DFT results

PET-OMat-S (machine-learned potential) run on tetragonal LaCr2P2(101) surface (I4/mmm, #139), film thickness 10.7 Å finished: γ_surf = 1.38 J m⁻²
PET-MAD-S 1.6 (machine-learned potential) run on trigonal Sc3AsS2(10-10) surface (P-3m1, #164), film thickness 9.6 Å finished: γ_surf = 1.39 J m⁻²